Computed values

Au diffusion along the coincidence-site-lattice interface between Rh(111) and O-terminated α-quartz SiO$_2$(0001) (matched at 13:4 surface cells, rotated by 13.9°, SiO2 strained by -1.5% and -1.5%) was studied in r2SCAN meta-GGA (remark: this method missed its lab check; an idealized interface), where its energy penalty for substitutional occupancy by Au relative to its most stable state there equals 0.00 eV, its relative stability of the Au_Rh–V_Rh pair (energy above the most stable Au state there) equals 0.24 eV and its energy penalty for Au as an interstitial or interstitialcy relative to its most stable state there equals 1.04 eV.